[r²SCAN ΔSCF on r²SCAN+rVV10 geometries] bare Ge(100), with buckled dimers (p(2×2)), surface Ge atom (bonded to 3 Ge, and to C of the adsorbate; 0.6 Å below the adsorbate-free surface's top heavy atom) beside reacted Mo(CO)6 (split into C5MoO5 (on Ge) and CO (on Ge)), coverage 0.78 per nm² (remark: its lab check passed, but had no case like this; a 3p hole stands in for the 3d one; other products may be lower): core-level Ge 3d5/2 binding energy (from the vacuum level of the adsorbate-free surface, calibrated to one measured line) = 34.41 eV, core-level Ge 3d5/2 binding-energy shift (relative to the substrate's own line) = 0.61 eV, initial-state part of the Ge 3d5/2 shift (relative to the substrate's own line) = 0.40 eV, final-state (screening) part of the Ge 3d5/2 shift (relative to the substrate's own line) = 0.21 eV
[HSE06 ΔSCF on r²SCAN+rVV10 geometries] Si0.5Ge0.5(100)(2×1) surface with one hydrogen atom bonded to each end of every dimer, surface Ge atom (bonded to H and 2 Ge, and to Hf of the adsorbate; 0.2 Å above the adsorbate-free surface's top heavy atom) beside reacted Hf(OMe)4 (inserted into a surface Ge-Si bond), coverage 0.82 per nm² (remark: its lab check passed, but had no case like this; one random arrangement of the alloy; a 3p hole stands in for the 3d one; other products may be lower): core-level Ge 3d5/2 binding energy (from the vacuum level of the adsorbate-free surface, calibrated to one measured line) = 33.30 eV, core-level Ge 3d5/2 binding-energy shift (relative to the substrate's own line) = -0.39 eV